compound	symmetry	theory	hole mass (harmonic mean over directions) [m_e]
Mg2GeO4	P-3m1	LDA	8.171